Q: What does transition-state theory on rev-vdW-DF2//r²SCAN+rVV10 give for the reaction O-H* + MoCl5 → O-MoCl4* + HCl at a full inhibitor layer of (dimethylamino)trimethylsilane (bound by SiMe3(NMe2) + H* → SiC3H9* + C2H7N; 3.1 per nm²), less one molecule per cell, on hydroxylated monoclinic HfO2(-111), with 2.3 terminal OH and 2.3 bridging OH per nm² (1.31 nm² cell, gas at 10 Pa) (remark: not checked against measurements; from a constrained structure, not a true saddle; the reference layer relaxed to a lower form; with estimated vibrations)?
A: The log₁₀ of the net reaction rate per surface site (s⁻¹) at 250 °C, side reactions ignored is 2.3, the log₁₀ of the net reaction rate per surface site (s⁻¹) at 400 °C, side reactions ignored is 2.0 and the log₁₀ of the net reaction rate per surface site (s⁻¹) at 550 °C, side reactions ignored is 1.8.